Calculated properties

crystal; space group; system; theory; remark; result
CsCl-type CsBr; -; (110) slab, film thickness 6.0 Å; PBEsol; -; conduction band minimum below the vacuum level 1.29 eV
Nb; -; -; r2SCAN; -; near-Fermi-level density of states (DOS, window half-width ≈ 0.4 eV) 1.355 states/eV per atom
tetragonal BaHCl; No. 129; (100) slab, film thickness 6.5 Å; PBEsol; -; specific surface energy 0.51 J m-2
monoclinic W4Re; No. 12; (100) slab, film thickness 12.9 Å; PBE; -; electron work function 4.36 eV
hexagonal WN; No. 186; (10-10) slab, film thickness 5.0 Å; RPBE; doubtful: it includes the strain energy of another functional's geometry; specific surface energy 0.72 J m-2
rhombohedral ordered Cd0.5Hg0.5S0.5Te0.5; No. 160; substitutional arsenic impurity at the sulfur site, 1/7 substitution; PBE; -; "a-axis length 4.439 Å; length of lattice vector c 22.15 Å; average distance from the dopant site to its 4 nearest neighbors 2.608 Å; relative change in volume per atom 0.315 %"
monoclinic BaScGa8; No. 12; (010) slab, film thickness 4.6 Å; PBEsol; -; specific surface energy 0.72 J m-2
TaMoSe4; P-6m2; neutral Se vacancy (next to 3 Mo), 24-atom cell; PBE; -; near-Fermi-level density of states (DOS, window half-width ≈ 0.4 eV) 0.491 states/eV per atom
β-Ga2O3; No. 12; (100) slab, film thickness 11.9 Å; PBE; -; ionization potential (IP) 6.99 eV
tetragonal ThPd2Si2; No. 139; substitutional nickel impurity at the palladium site, 1/10 substitution; PBEsol; -; near-Fermi-level density of states (DOS, window half-width ≈ 0.4 eV) 0.502 states/eV per atom
WMo; Cmmm; (010) surface, 4.5 Å film; optB88-vdW; -; near-Fermi-level density of states (DOS, window half-width ≈ 0.2 eV) 0.883 states/eV per atom
monoclinic PdPb2Sn2; No. 13; (100) slab, film thickness 12.0 Å; PBE; -; calculated electronic band gap 0.00 eV
tetragonal LiPt6Cd; No. 123; substitutional silver impurity at the cadmium site, 1/4 substitution; PBEsol; -; substitution energy 0.82 eV
tetragonal TaMoN; No. 129; substitutional carbon impurity at the nitrogen site, 1/8 substitution; PBE; -; substitution energy 0.86 eV
orthorhombic W3GeSi5; No. 42; -; r2SCAN+SOC; doubtful; near-Fermi-level density of states (DOS, window half-width ≈ 0.2 eV) 0.074 states/eV per atom
Y2ScAlN4; R3m; -; MACE-MPA-0 (machine-learned potential); -; bulk modulus K 185 GPa